Computed values

compound  space group  case  method  average volume per atom [Å³ per atom]
tetragonal BaThZn₄Si₄  #123  -  r2SCAN+rVV10  20
orthorhombic CaBeF₄  #63  -  DFT (r2SCAN)  12
monoclinic Sr₂(HSO₄)₂(SO₄)  #15  -  r2SCAN+rVV10  12
NaGaS2  I-42d  -  r2SCAN+rVV10  22
cubic Hf₃TiO₈  #215  -  r2SCANh  11
cubic CrF₃  #214  -  r2SCAN+U+rVV10  18
orthorhombic Ca₃B₁₀C₄  #38  nonmagnetic calculation  DFT (r2SCAN)  11
orthorhombic Ba₅GeO₃  #63  -  DFT (r2SCAN)  27
LiNiN  P-6m2  -  DFT (r2SCAN)  13
rhombohedral Ca₃Y₂Te₆  #166  -  r2SCAN+rVV10  33
triclinic Ca₂CoAlO₅  #1  -  DFT (r2SCAN)  12
ilmenite-type NaMgCl₃  -  -  DFT (PBE)  24